With r²SCAN on r²SCAN+rVV10 geometries, we obtain for a C atom (in C12H29N3Ta; bonded to 2 H, N and C; one of 4 alike) of the adsorbed product of the step O-H* + Ta(NtBu)(NEt2)3 → O-Ta(NtBu)(NEt2)2* + HNEt2 on hydroxylated (001) face of monoclinic-phase HfO$_2$ bearing 7.6 bridging OH groups per square nanometer (coverage 0.95 per nm²) (remark: the product may have lower forms) a ground-state Bader charge of C of 0.39 e, a Bader charge of C with the core hole (hole charge included) of -0.75 e, a gain in QTAIM electron population of the adsorbate due to the core hole (exaggerates the charge transfer) of 0.15 and a max–min spread in initial-state C 1s chemical shifts among like atoms of 0.42 eV.
With r²SCAN on r²SCAN+rVV10 geometries, we obtain for a C atom (bonded to 2 C and O) of intact adsorbed acetylacetone (enol) on bare Si(111), with adatoms and rest atoms (2×2) (coverage 0.65 per nm²) (remark: the real surface's full reconstruction is left out; at best metastable, as a reacted form is lower; less sure, as electrons probably drifted into a level that the hole pulls down) a Bader charge of C with the core hole (hole charge included) of -0.65 e and a gain in QTAIM electron population of the adsorbate due to the core hole (exaggerates the charge transfer) of 0.34.
Calculations on Ca on Si's site in 4H-SiC (P63mc) (4H polytype, charge -2, on the Si site with 4 C at 1.88 to 1.89 Å, atom: C with 3 Si at 1.79 to 1.80 Å and 1 Ca at 2.24 Å, 2.2 Å from the defect) with r²SCAN yield a ground-state Bader charge of C of -2.70 e and a shift in the QTAIM atomic charge of C from its value in the defect-free crystal of 0.03 e.
With r²SCAN on r²SCAN+rVV10 geometries, we obtain for a C atom (in C6H14N; bonded to H, N and 2 C; one of 2 alike) of the adsorbed product of the step SiH3(NiPr2) → SiH3* + NiPr2* on bare Ge(100) p(2×2) surface with tilted dimers (coverage 0.78 per nm²) (remark: the product may have lower forms) a ground-state Bader charge of C of 0.45 e, a Bader charge of C with the core hole (hole charge included) of -0.72 e and a gain in QTAIM electron population of the adsorbate due to the core hole (exaggerates the charge transfer) of 0.21.